{"compound": "Cu2OCl2", "space_group": "Fddd", "system": "S substituting for O, 1 in 6", "method": "r2SCAN", "ΔE_sub [eV]": 1.25}
{"compound": "Sc3Ru2Pt", "space_group": "P-3m1", "method": "r2SCAN", "a [angstrom]": 4.548, "c-axis lattice parameter [angstrom]": 11.11}
{"compound": "Ru2PtAl3", "space_group": "Cmmm", "system": "neutral aluminum monovacancy (VAl) (14-fold site), 24-atom cell", "method": "r2SCAN+SOC", "D(E) averaged from about 0.4 eV below to about 0.4 eV above EF [states/eV per atom]": 0.595}
{"compound": "Sc2SeS", "space_group": "R3m", "system": "(11-20) surface plane, 10.9 Å film", "method": "HSE06", "D(E) averaged from about 0.2 eV below to about 0.2 eV above EF [states/eV per atom]": 0.434}
{"compound": "MgLaPd2Ga", "space_group": "I-4m2", "method": "PBEsol", "D(E) averaged from about 0.4 eV below to about 0.4 eV above EF [states/eV per atom]": 0.585}
{"compound": "Ba2TiRuO6", "space_group": "P4/mmm", "method": "r2SCAN-L", "D(E) averaged from about 0.4 eV below to about 0.4 eV above EF [states/eV per atom]": 0.374}
{"compound": "Zr2SnS6", "space_group": "P-3m1", "system": "tellurium replacing sulfur (TeS) (site 3 of 3), 1 in 24", "method": "LDA", "remark": "doubtful: it includes the strain energy of another functional's geometry", "ΔE_sub [eV]": 1.56}
{"compound": "YbCoNiSi2", "space_group": "F222", "method": "TM", "remark": "4f moments left out", "magnetic moment [μ_B/atom]": 0.09}
{"compound": "Au12CuIn3", "space_group": "Amm2", "system": "neutral Au vacancy (site 1 of 7), 32-atom cell, from the pure elements", "method": "PET-OMAD-S (machine-learned potential)", "E_form [eV]": 0.62}
{"compound": "Ga5As4Sb", "space_group": "I-4m2", "system": "(100) surface plane, 6.1 Å film", "method": "SevenNet-0 (machine-learned potential)", "E_surf [J/m²]": 0.49}
{"compound": "Zr3C2", "space_group": "R-3m", "system": "(11-20) surface plane, 8.3 Å film", "method": "r2SCAN", "E_surf [J/m²]": 2.63}
{"compound": "RuRhNi2", "space_group": "I-4m2", "method": "PBEsol", "remark": "without LO-TO splitting", "highest optical phonon frequency at Γ [1/cm]": 268}
{"compound": "Pt2AuAg3", "space_group": "P-3m1", "system": "indium replacing silver (InAg), 1 in 18", "method": "r2SCAN", "D(E) averaged from about 0.4 eV below to about 0.4 eV above EF [states/eV per atom]": 0.378}
{"compound": "La2Cd2PSbO2", "space_group": "P4mm", "system": "nitrogen replacing oxygen (NO), 1 in 8", "method": "r2SCAN", "theoretical largest spacing between adjacent energy levels near the Fermi level [eV]": 1.168, "theoretical HOMO-LUMO gap [eV]": 0.000}
{"compound": "Ge3Si6C", "space_group": "R3m", "method": "SevenNet-l3i5 (machine-learned potential)", "lowest Γ-point phonon frequency excluding acoustic modes (imaginary reported as negative) [1/cm]": 59.23}
{"compound": "Sc2IrNiPt2", "space_group": "C2/m", "method": "BLYP", "D(E) averaged from about 0.4 eV below to about 0.4 eV above EF [states/eV per atom]": 0.833}